Relaxed structures from a DFT study of a Si vacancy near the interface of SiO2 on Si0.75Ge0.25(110) strained to Si

They can include metastable forms and reference structures, such as a clean host or a free molecule. Learned potentials proposed many of the starting structures, and made any amorphous part.

A periodic cell (Ge24H6O73Si127, charge -4), relaxed in r2SCAN:
230
Lattice="10.8886 0 0 0 11.5491 0 -0.1192 0.8476 31.2664" pbc="T T T"
Si 1.497 0.308 0.648
Si 1.509 4.077 0.566
Si 7.974 6.06 0.64
Si 7.943 2.139 0.662
Si 2.869 6.017 0.709
Si 1.469 7.882 0.667
Si 2.734 9.865 0.712
Si 2.899 2.187 0.798
Si 6.717 8.021 0.827
Si 8.08 9.922 0.825
Si 6.628 0.201 0.865
Si 6.693 4.113 0.86
Si 0.017 0.277 2.532
Si 9.499 2.165 2.473
Si 0.025 4.082 2.461
Si 9.507 5.983 2.466
Ge 0.017 7.92 2.58
Si 9.547 9.902 2.633
Si 4.039 6.011 2.732
Si 3.995 9.883 2.693
Si 5.355 0.227 2.8
Si 4.042 2.158 2.809
Ge 5.424 4.085 2.843
Ge 5.397 7.969 2.761
Si 8.204 2.123 4.516
Si 1.267 4.141 4.511
Si 8.225 5.993 4.505
Si 1.242 0.241 4.583
Si 6.788 0.25 4.646
Si 2.672 6.011 4.62
Si 1.303 7.913 4.63
Si 6.863 7.897 4.61
Ge 2.651 9.878 4.636
Ge 8.207 9.877 4.627
Ge 2.613 2.18 4.681
Si 6.892 4.073 4.692
Ge 10.834 4.114 6.524
Si 4.097 6.008 6.51
Si 9.457 6.074 6.519
Si 5.476 7.931 6.478
Si 4.123 9.839 6.515
Si 5.478 0.214 6.602
Ge 9.515 2.087 6.565
Ge 4.093 2.17 6.632
Si 5.491 4.108 6.583
Si 10.852 7.944 6.564
Si 9.523 9.867 6.621
Si 0.071 11.709 6.62
Ge 2.664 5.926 8.446
Si 8.134 2.178 8.527
Si 1.307 3.995 8.493
Si 6.787 4.11 8.531
Ge 8.086 6.109 8.509
Si 1.334 7.911 8.473
Si 6.662 8.075 8.486
Si 8.151 9.91 8.54
Si 6.773 0.266 8.568
Si 2.733 2.145 8.59
Si 2.995 9.561 8.562
Ge 1.536 11.632 8.601
Si 4.761 8.356 9.885
Si 9.534 2.185 10.43
Si -0.038 4.123 10.416
Si 4.028 6.169 10.37
Si 0.016 8.036 10.439
Si 4.06 2.228 10.514
Ge 5.432 4.207 10.503
Ge 9.485 6.106 10.524
Si 9.493 9.91 10.49
Si 0.006 11.775 10.471
Ge 5.406 11.774 10.566
Si 5.081 9.63 11.788
Si 1.319 4.15 12.35
Ge 2.681 6.114 12.349
Ge 7.898 9.727 12.316
Si 6.898 0.395 12.434
Si 2.676 2.227 12.41
Si 8.15 2.336 12.352
Si 6.874 4.312 12.419
Ge 7.877 6.532 12.39
Si 1.325 8.082 12.416
Si 1.409 11.794 12.377
Si 2.808 9.907 12.549
Si 9.448 6.147 14.206
Si 5.46 8.186 14.18
Si 9.391 9.897 14.246
Si 4.08 2.238 14.308
Ge 9.563 2.29 14.251
Si 5.433 4.162 14.289
Si -0.018 4.259 14.286
Ge 4.145 6.2 14.317
Si 10.809 8.04 14.326
Ge -0.015 11.786 14.316
Si 5.42 11.866 14.31
Si 3.992 9.967 14.583
Si 1.445 4.186 16.132
Si 2.751 2.237 16.241
Si 6.745 4.157 16.232
Si 2.732 6.113 16.233
Ge 8.058 6.141 16.158
Si 8.065 9.948 16.207
Ge 8.2 2.245 16.255
Ge 1.286 8.041 16.332
Si 6.625 8.089 16.264
Si 1.298 11.929 16.335
Si 6.744 11.879 16.258
Si 2.646 10.016 16.503
Si 0.167 4.251 18.037
Si 9.485 5.993 18.022
Si 9.388 10.018 18.124
Si 4.097 2.244 18.189
Si 9.651 2.377 18.172
Si 5.435 4.167 18.185
Si 4.036 6.058 18.164
Si 10.645 8.02 18.218
Si 5.429 11.85 18.213
Si 5.303 8.01 18.309
Si -0.063 11.868 18.257
Si 3.973 10.027 18.437
H 3.196 2.252 19.388
O 8.622 2.803 19.412
O 8.603 5.559 19.374
O 1.02 4.396 19.482
O 8.495 10.138 19.536
O 6.364 4.167 19.579
O 3.132 6.015 19.564
O 0.847 11.616 19.637
O 6.395 11.796 19.578
O 6.116 7.713 19.775
Si 7.941 4.184 19.907
O 3.151 10.31 19.884
Si 1.911 5.389 20.392
Si 7.409 10.896 20.436
Si 0.259 7.956 20.485
Si 1.742 10.676 20.592
O 1.031 6.605 21.004
O 1.02 9.295 21.04
H 9.839 7.956 21.179
Si 6.126 8.224 21.285
O 6.657 9.753 21.323
O 8.204 4.181 21.494
O 8.098 11.902 21.518
O 2.487 4.551 21.661
O 4.651 8.236 21.988
O 1.883 11.475 22.004
O 6.999 7.253 22.288
O 3.089 2.127 22.585
O 4.949 4.001 22.568
Si 3.347 3.723 22.707
Si 8.704 4.627 22.929
Si 7.705 0.847 22.994
O 6.616 2.033 23.009
O 9.191 6.178 23.032
Si 2.079 1.011 23.167
O 9.944 3.731 23.434
Si 8.11 7.305 23.474
Si 6.083 3.436 23.589
Si 4.472 8.356 23.584
O 0.714 1.727 23.679
O 8.44 8.899 23.662
O 9.04 1.278 23.783
O 7.362 4.396 23.841
O 7.019 11.191 23.799
O 3.25 9.328 23.961
H 0.445 9.651 24.092
Si 10.199 2.319 24.179
O 2.931 4.081 24.25
O 4.12 6.887 24.196
O 5.838 8.934 24.255
Si 7.24 9.733 24.408
O 2.69 11.805 24.475
O 0.837 9.919 24.926
O 5.332 3.277 25.03
O 7.811 6.881 25.037
Si 2.417 10.28 24.969
Si 3.886 3.812 25.539
Si 3.599 6.709 25.723
O 10.113 2.564 25.785
O 1.997 6.953 25.817
O 7.606 9.942 25.971
O 10.269 7.142 26.117
O 9.025 4.887 26.327
O 4.006 5.247 26.29
Si 8.786 6.488 26.277
O 3.249 2.695 26.498
O 2.887 10.059 26.506
H 6.653 12.256 26.498
O 4.354 7.857 26.56
Si 0.796 7.059 26.896
Si 9.448 3.459 26.961
Si 6.778 10.891 27.008
O 5.327 10.251 27.21
Si 4.069 9.272 27.291
O 8.133 2.787 27.631
O 8.107 7.05 27.626
O 1.374 1.324 27.785
Si 2.653 2.295 27.939
O 0.887 5.787 27.87
O 1.015 8.33 27.853
O 10.477 3.625 28.2
O 7.502 10.891 28.447
O 9.883 12.035 28.552
O 2.181 3.655 28.681
O 9.7 9.436 28.717
O 3.751 1.496 28.819
Si 0.803 4.494 28.818
O 3.838 8.862 28.837
O 7.389 4.941 28.889
Si 7.453 3.344 29.004
Si 7.406 6.54 28.99
O 5.886 7.107 29.048
Si 0.557 12.132 28.97
O 5.925 2.84 29.065
Si 0.38 9.187 29.053
O 1.133 10.622 29.1
Si 8.953 10.821 29.112
Si 4.762 7.971 29.849
Si 4.801 2.061 29.923
O 8.307 2.9 30.31
O 8.297 6.974 30.275
O 0.69 1.334 30.391
O 0.573 4.883 30.361
O 0.522 8.501 30.499
O 3.784 6.976 30.662
O 8.872 10.916 30.708
O 5.526 0.898 30.771
O 5.56 8.996 30.798
H 3.53 10.727 30.812
O 3.979 3.042 30.9
H 5.613 5 30.994

A periodic cell (Ge24H6O73Si127, charge -4), relaxed in r2SCAN:
230
Lattice="10.8886 0 0 0 11.5491 0 -0.1192 0.8476 31.2664" pbc="T T T"
Si 1.5 4.105 0.567
Si 7.972 6.087 0.649
Si 1.491 0.332 0.651
Si 7.937 2.167 0.662
Si 2.857 6.045 0.705
Si 1.458 7.907 0.675
Si 2.726 9.889 0.736
Si 2.896 2.214 0.799
Si 8.074 9.943 0.829
Si 6.628 0.223 0.873
Si 6.686 4.143 0.861
Si 6.71 8.042 0.859
Si 0.005 0.308 2.532
Si 9.494 2.207 2.481
Si 0.02 4.126 2.476
Si 9.492 6.03 2.483
Ge 0.014 7.956 2.592
Si 9.533 9.931 2.642
Si 4.021 6.053 2.735
Si 3.986 9.909 2.725
Si 5.348 0.253 2.802
Si 4.041 2.189 2.812
Ge 5.404 4.131 2.837
Ge 5.397 7.997 2.81
Si 8.158 2.197 4.496
Si 1.281 4.163 4.521
Si 8.207 6.053 4.525
Si 1.236 0.273 4.578
Si 6.783 0.291 4.644
Si 2.67 6.049 4.638
Si 1.296 7.948 4.643
Ge 8.187 9.903 4.635
Ge 2.616 2.203 4.682
Si 6.859 4.138 4.69
Si 6.818 7.949 4.7
Ge 2.649 9.904 4.675
Si 10.848 0.244 6.549
Ge 9.46 2.17 6.516
Ge -0.025 4.154 6.53
Si 4.081 6.052 6.548
Si 9.487 6.095 6.512
Si 5.464 0.254 6.598
Ge 4.087 2.212 6.632
Si 5.478 4.153 6.595
Si -0.025 7.984 6.588
Si 5.454 7.972 6.625
Si 4.088 9.892 6.608
Si 9.501 9.89 6.628
Si 6.796 0.25 8.536
Ge 1.35 0.261 8.512
Si 8.117 2.188 8.51
Si 1.338 4.114 8.517
Si 6.784 4.119 8.539
Ge 2.729 6.053 8.533
Ge 8.13 6.09 8.489
Si 1.345 8 8.518
Si 2.699 2.223 8.567
Si 6.698 8.003 8.629
Si 2.759 9.872 8.561
Si 8.143 9.871 8.556
Si 9.499 2.184 10.433
Si -0.04 4.116 10.432
Si 4.162 6.184 10.448
Si -0.015 8.022 10.448
Si 4.041 2.204 10.486
Ge 5.42 4.153 10.511
Ge 9.476 6.076 10.537
Si 4.119 9.768 10.494
Si 9.45 9.889 10.523
Ge 5.408 11.789 10.5
Si 10.826 11.783 10.461
Si 5.642 7.982 10.747
Si 8.08 2.184 12.327
Si 2.673 2.185 12.398
Si 1.334 4.12 12.351
Si 6.875 4.197 12.417
Ge 2.717 6.078 12.353
Ge 7.819 6.478 12.39
Si 1.316 8.02 12.408
Ge 7.867 9.482 12.378
Si 2.748 9.883 12.424
Si 6.87 11.723 12.407
Si 1.361 11.782 12.361
Si 5.655 8.056 14.143
Ge 9.535 2.22 14.22
Si 9.457 6.088 14.185
Si 4.087 2.17 14.291
Si 5.431 4.096 14.28
Si -0.025 4.197 14.272
Ge 4.189 6.16 14.317
Si 10.821 7.982 14.333
Si 9.411 9.848 14.264
Ge -0.018 11.742 14.328
Si 5.429 11.803 14.282
Si 4.118 9.837 14.382
Si 1.463 4.108 16.115
Si 2.773 2.166 16.232
Ge 8.198 2.193 16.243
Si 6.754 4.109 16.22
Si 2.753 6.038 16.219
Ge 8.081 6.087 16.153
Si 8.081 9.885 16.22
Si 6.759 11.812 16.231
Ge 1.328 7.978 16.311
Si 6.639 8.029 16.301
Si 2.734 9.93 16.341
Si 1.349 11.843 16.308
Si 0.191 4.197 18.023
Si 9.517 5.942 18.009
Si 9.668 2.327 18.145
Si 9.407 9.974 18.125
Si 4.125 2.185 18.176
Si 5.457 4.115 18.179
Si 4.046 5.995 18.162
Si 10.675 7.98 18.196
Si -0.037 11.816 18.224
Si 5.45 11.79 18.186
Si 5.312 7.947 18.315
Si 3.997 9.963 18.355
H 3.22 2.189 19.372
O 8.66 2.753 19.406
O 8.641 5.511 19.369
O 1.03 4.344 19.477
O 6.42 11.728 19.548
O 6.397 4.115 19.566
O 3.144 5.957 19.564
O 8.546 10.102 19.56
O 0.833 11.599 19.635
O 6.101 7.657 19.796
O 3.115 10.258 19.768
Si 7.974 4.135 19.894
Si 1.912 5.346 20.384
Si 7.432 10.852 20.43
Si 0.271 7.924 20.466
Si 1.751 10.641 20.549
O 1.035 6.569 20.988
O 1.035 9.264 21.023
H 9.851 7.928 21.162
Si 6.123 8.192 21.294
O 6.676 9.712 21.32
O 8.224 4.139 21.487
O 8.09 11.879 21.516
O 2.475 4.522 21.67
O 4.649 8.228 22.001
O 1.936 11.441 21.964
O 6.986 7.22 22.306
O 3.088 2.106 22.592
O 4.944 3.984 22.571
Si 3.342 3.701 22.712
Si 8.711 4.6 22.92
Si 7.695 0.826 22.988
O 6.601 2.008 23.009
O 9.19 6.154 23.03
Si 2.077 0.975 23.14
O 9.953 3.711 23.436
Si 8.108 7.278 23.477
O 0.697 1.676 23.646
Si 6.081 3.417 23.587
Si 4.474 8.34 23.596
O 8.44 8.873 23.663
O 9.021 1.265 23.787
O 7.368 4.371 23.831
O 7.013 11.167 23.794
O 3.248 9.304 23.977
H 0.428 9.613 24.117
Si 10.198 2.292 24.17
O 4.124 6.872 24.213
O 2.931 4.064 24.256
O 5.839 8.915 24.271
Si 7.243 9.713 24.407
O 2.671 11.778 24.462
O 0.831 9.888 24.944
O 5.337 3.27 25.034
O 7.815 6.86 25.043
Si 2.409 10.26 24.972
Si 3.89 3.802 25.542
Si 3.601 6.7 25.739
O 10.115 2.547 25.78
O 1.999 6.947 25.835
O 7.617 9.932 25.968
O 10.271 7.146 26.124
O 9.042 4.884 26.333
O 4.005 5.235 26.3
Si 8.792 6.483 26.283
O 3.256 2.688 26.508
O 2.883 10.053 26.512
H 6.669 12.253 26.482
O 4.351 7.846 26.584
Si 0.795 7.062 26.908
Si 9.456 3.449 26.956
Si 6.785 10.888 26.994
O 5.33 10.254 27.186
Si 4.073 9.275 27.292
O 8.132 2.797 27.635
O 8.114 7.052 27.631
O 1.373 1.331 27.795
Si 2.652 2.301 27.947
O 0.873 5.791 27.886
O 1.016 8.331 27.869
O 10.484 3.611 28.198
O 7.496 10.894 28.442
O 9.876 12.045 28.559
O 2.181 3.663 28.688
O 9.696 9.447 28.712
O 3.746 1.508 28.838
Si 0.796 4.493 28.823
O 3.853 8.894 28.848
O 7.384 4.959 28.9
Si 7.451 3.361 29.003
Si 7.412 6.558 29
Si 0.55 12.143 28.976
O 5.923 2.857 29.069
O 5.898 7.141 29.069
Si 0.374 9.198 29.058
O 1.127 10.633 29.108
Si 8.945 10.828 29.111
Si 4.799 2.083 29.931
Si 4.762 7.995 29.864
O 8.303 2.921 30.314
O 8.303 6.993 30.286
O 0.679 1.346 30.398
O 0.557 4.879 30.368
O 0.503 8.527 30.512
O 3.772 6.995 30.658
O 8.86 10.918 30.707
O 5.526 0.924 30.782
O 5.536 9.011 30.844
H 3.536 10.757 30.847
O 3.981 3.07 30.908
H 5.613 5.03 30.989

A periodic cell (Ge24H6O73Si127, charge -3, net moment 1 μB), relaxed in r2SCAN:
230
Lattice="10.8886 0 0 0 11.5491 0 -0.1192 0.8476 31.2664" pbc="T T T"
Si 1.511 0.313 0.649
Si 1.519 4.085 0.562
Si 7.985 6.069 0.638
Si 7.953 2.146 0.661
Si 2.88 6.023 0.702
Si 1.48 7.888 0.667
Si 2.746 9.87 0.721
Si 2.912 2.196 0.8
Si 6.725 8.028 0.826
Si 8.088 9.93 0.822
Si 6.636 0.207 0.871
Si 6.705 4.122 0.858
Si 0.028 0.281 2.537
Si 9.512 2.174 2.483
Si 0.038 4.092 2.468
Si 9.518 5.995 2.467
Ge 0.03 7.928 2.581
Si 9.556 9.908 2.633
Si 4.051 6.017 2.729
Si 4.005 9.884 2.709
Si 5.362 0.229 2.807
Si 4.054 2.165 2.817
Ge 5.437 4.092 2.843
Ge 5.412 7.972 2.765
Si 8.204 2.131 4.518
Si 1.284 4.136 4.518
Si 8.237 5.999 4.505
Si 1.258 0.241 4.587
Si 2.683 6.014 4.616
Si 1.311 7.915 4.63
Si 6.87 7.902 4.616
Ge 8.214 9.879 4.621
Si 6.795 0.253 4.653
Ge 2.628 2.178 4.688
Si 6.896 4.082 4.697
Ge 2.663 9.874 4.654
Ge 10.842 4.105 6.518
Si 4.096 6.005 6.515
Si 9.477 6.07 6.521
Si 5.48 7.923 6.484
Si 4.128 9.833 6.55
Si 5.48 0.212 6.609
Ge 9.516 2.082 6.554
Ge 4.098 2.167 6.638
Si 5.492 4.108 6.586
Si -0.017 7.945 6.574
Si 9.533 9.862 6.612
Si 0.074 11.707 6.615
Ge 2.663 5.922 8.449
Si 8.13 2.161 8.518
Si 1.306 3.992 8.492
Si 6.793 4.101 8.531
Ge 8.098 6.096 8.504
Si 1.357 7.92 8.49
Si 6.674 8.051 8.489
Si 8.146 9.899 8.516
Si 6.771 0.252 8.579
Si 2.735 2.135 8.594
Si 3.035 9.56 8.622
Ge 1.545 11.616 8.602
Si 4.806 8.314 9.929
Si 9.53 2.176 10.425
Si 10.841 4.113 10.413
Si 4.03 6.137 10.37
Si 0.02 8.029 10.443
Si 4.07 2.189 10.517
Ge 5.431 4.176 10.498
Ge 9.486 6.103 10.524
Si 9.488 9.9 10.454
Si 0.009 11.768 10.468
Ge 5.391 11.709 10.574
Si 5.198 9.499 11.889
Si 8.155 2.359 12.345
Si 1.309 4.128 12.343
Ge 2.66 6.094 12.331
Ge 7.9 9.816 12.283
Si 6.872 0.444 12.429
Si 2.674 2.212 12.401
Si 6.861 4.318 12.416
Ge 7.88 6.519 12.382
Si 1.334 8.079 12.42
Si 1.428 11.768 12.363
Si 2.851 9.884 12.539
Ge 9.56 2.277 14.243
Si 9.441 6.133 14.196
Si 5.362 8.188 14.199
Si 9.365 9.879 14.246
Si 4.062 2.238 14.304
Si -0.022 4.245 14.279
Si 5.423 4.156 14.288
Ge 4.103 6.171 14.304
Si 10.799 8.029 14.317
Ge -0.025 11.766 14.287
Si 5.408 11.873 14.319
Si 3.948 9.997 14.608
Si 1.427 4.184 16.135
Ge 8.05 6.135 16.144
Si 2.727 2.233 16.233
Ge 8.197 2.243 16.248
Si 6.735 4.153 16.23
Si 2.709 6.114 16.233
Si 6.621 8.088 16.244
Si 8.048 9.953 16.204
Ge 1.259 8.04 16.334
Si 1.265 11.926 16.323
Si 6.734 11.885 16.259
Si 2.609 10.019 16.519
Si 0.151 4.251 18.045
Si 9.464 5.991 18.021
Si 9.37 10.015 18.123
Si 4.074 2.241 18.181
Si 9.634 2.377 18.175
Si 5.418 4.163 18.181
Si 4.02 6.055 18.162
Si 10.623 8.016 18.221
Si 5.415 11.854 18.212
Si 5.282 8.01 18.298
Si 10.806 11.867 18.256
Si 3.959 10.031 18.438
H 3.171 2.25 19.377
O 8.594 2.804 19.399
O 8.566 5.558 19.358
O 1.008 4.399 19.482
O 8.469 10.141 19.523
O 6.336 4.16 19.578
O 3.116 6.015 19.557
O 0.847 11.611 19.616
O 6.378 11.803 19.574
O 6.11 7.728 19.752
Si 7.915 4.183 19.905
O 3.148 10.31 19.885
Si 1.901 5.389 20.396
Si 7.392 10.902 20.435
Si 0.247 7.956 20.488
Si 1.735 10.679 20.589
O 1.02 6.606 21.002
O 1.011 9.297 21.028
H 9.825 7.96 21.176
Si 6.12 8.225 21.274
O 6.638 9.758 21.314
O 8.196 4.183 21.486
O 8.089 11.906 21.51
O 2.482 4.552 21.661
O 4.646 8.225 21.978
O 1.87 11.482 21.995
O 7.003 7.256 22.268
O 3.083 2.128 22.577
O 4.943 4.003 22.565
Si 3.342 3.723 22.709
Si 8.697 4.629 22.924
Si 7.701 0.85 22.991
O 6.616 2.039 23.003
O 9.187 6.179 23.019
Si 2.073 1.014 23.163
O 9.934 3.73 23.426
Si 8.109 7.309 23.463
Si 6.078 3.438 23.587
Si 4.47 8.354 23.576
O 8.437 8.903 23.647
O 0.711 1.731 23.675
O 9.038 1.275 23.778
O 7.355 4.404 23.835
O 7.012 11.192 23.79
O 3.25 9.328 23.951
H 0.435 9.649 24.108
Si 10.194 2.32 24.174
O 4.119 6.887 24.194
O 5.839 8.931 24.242
O 2.928 4.078 24.251
Si 7.238 9.734 24.399
O 2.687 11.803 24.466
O 0.841 9.914 24.937
O 5.331 3.275 25.028
O 7.821 6.888 25.03
Si 2.42 10.279 24.964
Si 3.887 3.813 25.539
Si 3.606 6.712 25.724
O 10.111 2.568 25.78
O 2.005 6.955 25.825
O 7.607 9.941 25.961
O 10.278 7.147 26.121
O 9.028 4.894 26.325
O 4.012 5.249 26.288
Si 8.793 6.495 26.271
O 3.253 2.702 26.507
O 2.896 10.06 26.5
H 6.666 12.26 26.494
O 4.365 7.858 26.56
Si 0.804 7.067 26.902
Si 9.454 3.466 26.957
Si 6.787 10.894 27.001
O 5.335 10.258 27.209
Si 4.079 9.277 27.285
O 8.142 2.794 27.636
O 8.115 7.055 27.623
O 1.383 1.333 27.801
Si 2.66 2.306 27.947
O 0.892 5.802 27.888
O 1.025 8.34 27.857
O 10.485 3.631 28.195
O 7.511 10.892 28.442
O 9.89 12.042 28.56
O 2.187 3.664 28.695
O 9.709 9.441 28.722
O 3.758 1.511 28.832
Si 0.806 4.501 28.821
O 3.849 8.869 28.835
O 7.407 4.95 28.907
Si 7.469 3.352 29.008
Si 7.422 6.549 28.99
Si 0.563 12.139 28.979
O 5.941 2.849 29.081
O 5.903 7.116 29.057
Si 0.389 9.194 29.056
O 1.141 10.63 29.117
Si 8.959 10.825 29.109
Si 4.771 7.979 29.845
Si 4.812 2.072 29.93
O 8.323 2.905 30.317
O 8.313 6.985 30.279
O 0.689 1.338 30.406
O 0.569 4.878 30.371
O 0.529 8.508 30.506
O 3.793 6.982 30.659
O 8.877 10.921 30.708
O 5.532 0.909 30.785
O 5.561 9.002 30.807
H 3.555 10.735 30.832
O 3.998 3.055 30.915
H 5.619 5.007 30.998

A periodic cell (Ge24H6O73Si127, charge -3, net moment 1 μB), relaxed in r2SCAN:
230
Lattice="10.8886 0 0 0 11.5491 0 -0.1192 0.8476 31.2664" pbc="T T T"
Si 1.501 0.329 0.648
Si 1.509 4.101 0.563
Si 7.979 6.085 0.646
Si 7.945 2.164 0.659
Si 2.866 6.041 0.706
Si 1.468 7.906 0.672
Si 2.736 9.887 0.736
Si 2.906 2.212 0.797
Si 8.083 9.941 0.824
Si 6.637 0.22 0.87
Si 6.695 4.14 0.858
Si 6.719 8.041 0.855
Si 0.014 0.306 2.53
Si 9.503 2.204 2.48
Si 0.028 4.123 2.474
Si 9.502 6.027 2.478
Ge 0.023 7.955 2.59
Si 9.543 9.929 2.639
Si 4.034 6.05 2.736
Si 3.997 9.908 2.725
Si 5.36 0.252 2.802
Si 4.054 2.186 2.808
Ge 5.417 4.127 2.835
Ge 5.406 7.996 2.806
Si 8.175 2.194 4.499
Si 1.294 4.16 4.514
Si 8.216 6.048 4.517
Si 1.249 0.272 4.572
Si 6.793 0.291 4.644
Si 2.679 6.047 4.634
Si 1.307 7.946 4.638
Ge 8.197 9.904 4.629
Ge 2.627 2.201 4.674
Si 6.869 4.133 4.688
Si 6.831 7.947 4.69
Ge 2.658 9.903 4.673
Si -0.017 0.238 6.547
Ge 9.484 2.168 6.519
Ge -0.004 4.157 6.526
Si 4.087 6.048 6.544
Si 9.506 6.091 6.494
Si 5.468 0.256 6.594
Ge 4.086 2.21 6.628
Si 5.482 4.148 6.589
Si -0.009 7.982 6.585
Si 5.455 7.969 6.601
Si 4.095 9.891 6.607
Si 9.521 9.891 6.613
Ge 1.365 0.242 8.521
Si 6.8 0.254 8.527
Si 8.129 2.187 8.502
Si 1.349 4.126 8.521
Si 6.788 4.112 8.528
Ge 2.756 6.064 8.543
Ge 8.145 6.075 8.459
Si 1.348 7.996 8.526
Si 8.157 9.881 8.53
Si 2.691 2.218 8.56
Si 6.738 8.001 8.575
Si 2.786 9.851 8.575
Si 9.509 2.182 10.423
Si -0.034 4.116 10.431
Si 4.02 2.203 10.478
Ge 5.417 4.13 10.496
Ge 9.467 6.071 10.513
Si 4.197 6.179 10.469
Si -0.025 8.019 10.452
Si 4.154 9.769 10.521
Si 9.432 9.883 10.511
Ge 5.404 11.808 10.486
Si 10.827 11.774 10.463
Si 5.719 7.982 10.699
Si 8.108 2.181 12.325
Si 1.336 4.128 12.35
Ge 7.809 9.57 12.349
Si 2.663 2.183 12.398
Si 6.84 4.14 12.416
Ge 2.727 6.084 12.357
Ge 7.785 6.367 12.351
Si 1.312 8.017 12.404
Si 2.753 9.875 12.431
Si 1.359 11.775 12.362
Si 6.83 11.777 12.409
Ge 9.536 2.219 14.227
Si 9.413 6.099 14.178
Si 5.676 8.061 14.206
Si 4.061 2.174 14.298
Si 5.416 4.087 14.294
Si -0.043 4.206 14.257
Ge 4.197 6.164 14.32
Si 10.798 7.981 14.315
Si 9.365 9.832 14.254
Ge -0.039 11.727 14.317
Si 5.411 11.817 14.297
Si 4.12 9.84 14.387
Si 1.441 4.126 16.105
Si 2.739 2.17 16.228
Ge 8.193 2.193 16.243
Si 6.743 4.103 16.228
Si 2.746 6.046 16.216
Ge 8.066 6.084 16.16
Si 8.066 9.889 16.227
Si 6.749 11.818 16.237
Ge 1.303 7.978 16.304
Si 2.723 9.922 16.338
Si 1.332 11.831 16.3
Si 6.638 8.028 16.355
Si 0.182 4.204 18.026
Si 9.507 5.944 18.011
Si 9.663 2.33 18.144
Si 9.4 9.978 18.128
Si 4.097 2.184 18.174
Si 5.44 4.109 18.186
Si 4.031 5.993 18.169
Si 10.662 7.982 18.2
Si -0.043 11.817 18.228
Si 5.432 11.792 18.188
Si 5.294 7.943 18.343
Si 3.984 9.961 18.36
H 3.196 2.186 19.371
O 8.648 2.756 19.394
O 8.609 5.512 19.351
O 1.023 4.342 19.474
O 8.522 10.11 19.545
O 6.4 11.733 19.546
O 6.381 4.102 19.568
O 3.126 5.957 19.563
O 0.829 11.6 19.632
O 6.082 7.653 19.811
O 3.103 10.259 19.764
Si 7.96 4.134 19.895
Si 1.901 5.342 20.393
Si 7.416 10.859 20.431
Si 0.263 7.925 20.472
Si 1.743 10.644 20.556
O 1.02 6.565 20.987
O 1.026 9.265 21.019
H 9.836 7.932 21.153
Si 6.11 8.196 21.31
O 6.665 9.716 21.315
O 8.233 4.144 21.479
O 8.081 11.886 21.506
O 2.466 4.517 21.671
O 4.635 8.24 22.01
O 1.932 11.444 21.963
O 6.974 7.225 22.316
O 3.088 2.105 22.591
O 4.938 3.989 22.567
Si 3.339 3.7 22.717
Si 8.711 4.608 22.919
Si 7.692 0.835 22.984
O 6.599 2.017 22.997
O 9.184 6.163 23.022
Si 2.075 0.978 23.144
O 9.953 3.721 23.435
Si 8.102 7.283 23.484
O 0.696 1.683 23.639
Si 6.078 3.423 23.582
Si 4.464 8.348 23.607
O 8.431 8.878 23.664
O 9.021 1.275 23.774
O 7.363 4.38 23.821
O 7.013 11.175 23.789
O 3.232 9.302 23.988
Si 10.198 2.299 24.166
O 4.128 6.875 24.218
H 0.409 9.617 24.156
O 2.929 4.063 24.259
O 5.831 8.93 24.275
Si 7.238 9.723 24.41
O 2.665 11.779 24.465
O 5.338 3.272 25.029
O 7.817 6.862 25.048
O 0.824 9.896 24.976
Si 2.402 10.264 24.988
Si 3.893 3.803 25.543
Si 3.603 6.7 25.744
O 10.117 2.547 25.777
O 2.001 6.945 25.836
O 7.616 9.944 25.969
O 10.275 7.148 26.128
O 9.045 4.884 26.334
O 4.008 5.235 26.303
Si 8.797 6.484 26.285
O 3.263 2.688 26.511
O 2.889 10.062 26.523
H 6.657 12.258 26.494
O 4.35 7.848 26.59
Si 0.8 7.062 26.91
Si 9.462 3.449 26.954
Si 6.784 10.893 27.003
O 5.336 10.248 27.207
Si 4.074 9.276 27.3
O 8.14 2.796 27.637
O 8.12 7.052 27.634
O 1.382 1.329 27.798
Si 2.659 2.301 27.948
O 0.879 5.793 27.891
O 1.024 8.33 27.873
O 10.491 3.609 28.197
O 7.503 10.899 28.447
O 9.884 12.046 28.562
O 2.188 3.661 28.695
O 9.703 9.445 28.716
O 3.753 1.507 28.841
Si 0.802 4.491 28.822
O 7.394 4.958 28.911
O 3.851 8.888 28.857
Si 7.463 3.36 29.004
Si 7.421 6.557 29.001
Si 0.558 12.141 28.977
O 5.936 2.854 29.076
O 5.907 7.14 29.077
Si 0.381 9.197 29.059
O 1.135 10.632 29.118
Si 8.953 10.828 29.11
Si 4.808 2.08 29.93
Si 4.768 7.993 29.865
O 8.316 2.92 30.317
O 8.313 6.993 30.289
O 0.687 1.345 30.401
O 0.563 4.875 30.371
O 0.509 8.524 30.517
O 3.785 6.989 30.667
O 8.873 10.917 30.71
O 5.53 0.92 30.787
O 5.539 9.01 30.849
O 3.993 3.067 30.913
H 3.552 10.754 30.853
H 5.615 5.029 30.993
